compound  case  functional  DOS near EF (about ±0.4 eV) [states/eV per atom]  spin polarisation of the electronic states near the Fermi level [%]  M_tot per cell [μB]  max. atomic spin moment ms [μB]
NaCl-type PuSb  W_Pu defect, x_W = 25%  PBEsol  2.748  82.33  16.95  4.858